DFT results

1. potassium nickel phosphide (K2NiP2) in Cmcm, orthorhombic: the study of doping limits (r²SCAN, against HSE06's band edges) p-type Fermi level limit above Ev -0.71 eV, n-type doping limit below the conduction band minimum -0.06 eV
2. Ga4AlN5 in Cmc21: the study of doping limits (r²SCAN+rVV10, against HSE06's band edges) p-type Fermi level limit above Ev 0.19 eV, n-type doping limit below the conduction band minimum -0.90 eV
3. ordered GaSe0.25S0.75 in P63/mmc, hexagonal: the study of doping limits (r²SCAN+rVV10, against HSE06's band edges) p-type Fermi level limit above Ev -0.30 eV, n-type doping limit below the conduction band minimum -0.22 eV, larger of the n-type and p-type doping limits -0.22 eV
4. thallium lutetium vanadium oxide (TlLu3V4O16) in P-4m2, tetragonal: the study of doping limits (r²SCAN, against HSE06's band edges) p-type Fermi level limit above Ev 0.97 eV, n-type doping limit below the conduction band minimum 0.40 eV
5. IrSiS in P21/c, monoclinic: the study of doping limits (r²SCAN+rVV10, against HSE06's band edges) p-type Fermi level limit above Ev 0.18 eV, n-type doping limit below the conduction band minimum -0.41 eV, larger of the n-type and p-type doping limits 0.18 eV
6. Ba2Te3Se3 in Cm: the study of doping limits (r²SCAN, against HSE06's band edges) p-type Fermi level limit above Ev 0.08 eV
7. cesium yttrium telluride (CsYTe2) in R-3m, rhombohedral: the study of doping limits (r²SCAN+rVV10, against HSE06's band edges) p-type Fermi level limit above Ev -0.63 eV, n-type doping limit below the conduction band minimum -1.03 eV
8. silver sulfide (Ag2S3) in Fdd2, orthorhombic: the study of doping limits (r²SCAN+rVV10, against HSE06's band edges) p-type Fermi level limit above Ev -0.53 eV
9. Ba2O(O2) in C2/m: the study of doping limits (r²SCAN+rVV10, against HSE06's band edges) p-type Fermi level limit above Ev 0.57 eV
10. potassium lithium gallium selenide (K2Li3GaSe4) in Ibam, orthorhombic: the study of doping limits (r²SCAN, against HSE06's band edges) p-type Fermi level limit above Ev 0.23 eV, n-type doping limit below the conduction band minimum 0.68 eV
11. LiSbO3 in R-3: the study of doping limits (r²SCAN, against HSE06's band edges) p-type Fermi level limit above Ev 2.18 eV, n-type doping limit below the conduction band minimum 0.00 eV
12. α-NaFeO2-type HfSrN2: the study of doping limits (r²SCAN, against HSE06's band edges) p-type Fermi level limit above Ev 0.50 eV, n-type doping limit below the conduction band minimum -1.05 eV
13. ZnBeSe2 in Pmn21: the study of doping limits (r²SCAN+rVV10, against HSE06's band edges) p-type Fermi level limit above Ev -0.83 eV, n-type doping limit below the conduction band minimum 1.02 eV
14. copper sulfide (CuS) in Pbca, orthorhombic: the study of doping limits (r²SCAN+rVV10, against HSE06's band edges) p-type Fermi level limit above Ev -1.22 eV, n-type doping limit below the conduction band minimum 1.36 eV
15. Y4O5Te in P-3m1, trigonal: the study of doping limits (r²SCAN, against HSE06's band edges) p-type Fermi level limit above Ev -1.12 eV, n-type doping limit below the conduction band minimum -0.11 eV
16. MgYNaGe2Se6 in P312, trigonal: the study of doping limits (r²SCAN+rVV10, against HSE06's band edges) p-type Fermi level limit above Ev 1.13 eV
17. kesterite-type InZn2CuS4: the study of doping limits (r²SCAN, against HSE06's band edges) p-type Fermi level limit above Ev 0.43 eV, n-type doping limit below the conduction band minimum 0.38 eV, lower of the two doping limits, each measured into the gap from its band edge 0.38 eV
18. BaS2 in C2/c: the study of doping limits (r²SCAN, against HSE06's band edges) p-type Fermi level limit above Ev -0.31 eV
19. MgSnP2 in I-42d: the study of doping limits (r²SCAN, against HSE06's band edges) p-type Fermi level limit above Ev 0.65 eV, n-type doping limit below the conduction band minimum 0.18 eV, lower of the two doping limits, each measured into the gap from its band edge 0.18 eV
20. In2TeSe in P-6m2: the study of doping limits (r²SCAN+rVV10, against HSE06's band edges) p-type Fermi level limit above Ev -0.55 eV
21. beta-BaZn2As2 in I4/mmm: the study of doping limits (r²SCAN+rVV10, against HSE06's band edges) p-type Fermi level limit above Ev -1.01 eV, n-type doping limit below the conduction band minimum -0.42 eV
22. yttrium iridium oxide (YIrO3) in Pnma, orthorhombic: the study of doping limits (r²SCAN, against HSE06's band edges) p-type Fermi level limit above Ev -1.96 eV, n-type doping limit below the conduction band minimum 1.87 eV
23. zinc-blende GaSb: the study of doping limits (r²SCAN, against HSE06's band edges) p-type Fermi level limit above Ev -0.84 eV, n-type doping limit below the conduction band minimum -0.27 eV
24. cadmium sulfide (CdS2) in Pnnm, orthorhombic: the study of doping limits (r²SCAN+rVV10, against HSE06's band edges) p-type Fermi level limit above Ev -0.74 eV, n-type doping limit below the conduction band minimum 0.68 eV